DFT results

Q: What does PBEsol+DMFT give for theta-manganese mononitride (I4/mmm) ((001) plane strained biaxially by +0.8%)?
A: The largest long-lived d-shell local moment in the paramagnetic state is 3.739 μ_B and the largest unscreened (instantaneous) d-shell local moment is 3.910 μ_B.

Q: What does PBEsol+DMFT give for copper iron selenide (P-4m2) (remark: not the ground state)?
A: The largest long-lived d-shell local moment in the paramagnetic state is 2.869 μ_B and the largest unscreened (instantaneous) d-shell local moment is 3.046 μ_B.

Task: estimate the PBEsol+DMFT result for Na2FeBr4 (Cmmm).
Answer: largest long-lived d-shell local moment in the paramagnetic state 3.893 μ_B and largest unscreened (instantaneous) d-shell local moment 3.907 μ_B

Q: What does PBEsol+DMFT give for Ir3Ru (P4/mmm)?
A: The largest long-lived d-shell local moment in the paramagnetic state is 0.118 μ_B, the largest unscreened (instantaneous) d-shell local moment is 1.577 μ_B and the quasi-particle mass in units of the bare band mass is 1.055.

Q: What does PBEsol+DMFT give for TaNbN2 (Pmm2)?
A: The largest long-lived d-shell local moment in the paramagnetic state is 0.052 μ_B, the largest unscreened (instantaneous) d-shell local moment is 1.569 μ_B and the quasi-particle mass in units of the bare band mass is 1.040.

Q: What does PBEsol+DMFT give for La2Rh3Ni (R-3m)?
A: The largest long-lived d-shell local moment in the paramagnetic state is 0.116 μ_B, the largest unscreened (instantaneous) d-shell local moment is 1.224 μ_B and the quasi-particle mass in units of the bare band mass is 1.283.

Task: estimate the PBEsol+DMFT result for TiPt2 (I4/mmm) (at the lattice parameters of HfPt2).
Answer: largest long-lived d-shell local moment in the paramagnetic state 0.135 μ_B, largest unscreened (instantaneous) d-shell local moment 1.535 μ_B and quasi-particle mass in units of the bare band mass 1.099

Task: estimate the PBEsol+DMFT result for V3Pd (Cmmm).
Answer: largest long-lived d-shell local moment in the paramagnetic state 0.322 μ_B, largest unscreened (instantaneous) d-shell local moment 1.958 μ_B and quasi-particle mass in units of the bare band mass 1.319

Task: estimate the PBEsol+DMFT result for OsPdP (F-43m).
Answer: largest long-lived d-shell local moment in the paramagnetic state 0.000 μ_B, largest unscreened (instantaneous) d-shell local moment 0.811 μ_B and quasi-particle mass in units of the bare band mass 1.007

Q: What does PBEsol+DMFT give for Zr2Co (I4/mcm)?
A: The largest long-lived d-shell local moment in the paramagnetic state is 0.155 μ_B, the largest unscreened (instantaneous) d-shell local moment is 1.443 μ_B and the quasi-particle mass in units of the bare band mass is 1.131.

Task: estimate the PBEsol+DMFT result for Pd3Cd (R-3m).
Answer: largest long-lived d-shell local moment in the paramagnetic state 0.044 μ_B, largest unscreened (instantaneous) d-shell local moment 0.557 μ_B and quasi-particle mass in units of the bare band mass 1.069

Task: estimate the PBEsol+DMFT result for Ni8Sn (I4/mmm) ((001) plane strained biaxially by +1.5%).
Answer: largest long-lived d-shell local moment in the paramagnetic state 0.254 μ_B, largest unscreened (instantaneous) d-shell local moment 1.028 μ_B and quasi-particle mass in units of the bare band mass 2.036

Task: estimate the PBEsol+DMFT result for Fe3CoPt2 (P4/mmm).
Answer: largest long-lived d-shell local moment in the paramagnetic state 2.593 μ_B and largest unscreened (instantaneous) d-shell local moment 2.822 μ_B

Task: estimate the PBEsol+DMFT result for 3R-NbS2 (R3m) (+1.5% shear strain between [11-20] and [1-100]).
Answer: largest long-lived d-shell local moment in the paramagnetic state 0.255 μ_B, largest unscreened (instantaneous) d-shell local moment 1.689 μ_B and quasi-particle mass in units of the bare band mass 1.184

Task: estimate the PBEsol+DMFT result for NiAs-type niobium monosulfide (P63/mmc).
Answer: largest long-lived d-shell local moment in the paramagnetic state 0.134 μ_B, largest unscreened (instantaneous) d-shell local moment 1.694 μ_B and quasi-particle mass in units of the bare band mass 1.125

Task: estimate the PBEsol+DMFT result for TiSeTe (P63mc).
Answer: largest long-lived d-shell local moment in the paramagnetic state 0.106 μ_B, largest unscreened (instantaneous) d-shell local moment 1.512 μ_B and quasi-particle mass in units of the bare band mass 1.154

Q: What does PBEsol+DMFT give for V2GaC (R-3m)?
A: The largest long-lived d-shell local moment in the paramagnetic state is 0.160 μ_B, the largest unscreened (instantaneous) d-shell local moment is 1.800 μ_B and the quasi-particle mass in units of the bare band mass is 1.226.

Task: estimate the PBEsol+DMFT result for Ba2RuRhGe2 (P-4m2) (uniaxial [100] strain of +1%, laterally clamped).
Answer: largest long-lived d-shell local moment in the paramagnetic state 0.079 μ_B, largest unscreened (instantaneous) d-shell local moment 1.431 μ_B and quasi-particle mass in units of the bare band mass 1.042

Task: estimate the PBEsol+DMFT result for Ta3Cr (P4/mmm) (at the lattice parameters of Ta3W).
Answer: largest long-lived d-shell local moment in the paramagnetic state 0.944 μ_B, largest unscreened (instantaneous) d-shell local moment 2.264 μ_B and quasi-particle mass in units of the bare band mass 1.385

Q: What does PBEsol+DMFT give for VHg2 (I4/mmm)?
A: The largest long-lived d-shell local moment in the paramagnetic state is 2.712 μ_B and the largest unscreened (instantaneous) d-shell local moment is 3.124 μ_B.

Q: What does PBEsol+DMFT give for Hf8Co2MgAg (I4/mmm)?
A: The largest long-lived d-shell local moment in the paramagnetic state is 0.480 μ_B, the largest unscreened (instantaneous) d-shell local moment is 1.489 μ_B and the quasi-particle mass in units of the bare band mass is 1.399.

Task: estimate the PBEsol+DMFT result for Ti4AuAg (P4/mmm).
Answer: largest long-lived d-shell local moment in the paramagnetic state 0.108 μ_B, largest unscreened (instantaneous) d-shell local moment 1.677 μ_B and quasi-particle mass in units of the bare band mass 1.166

Task: estimate the PBEsol+DMFT result for Ti2VAg (P42/mmc).
Answer: largest long-lived d-shell local moment in the paramagnetic state 0.624 μ_B, largest unscreened (instantaneous) d-shell local moment 2.118 μ_B and quasi-particle mass in units of the bare band mass 1.398

Task: estimate the PBEsol+DMFT result for LaFeF6 (Fm-3m) ((110) plane strained biaxially by -0.8%).
Answer: largest long-lived d-shell local moment in the paramagnetic state 4.807 μ_B and largest unscreened (instantaneous) d-shell local moment 4.825 μ_B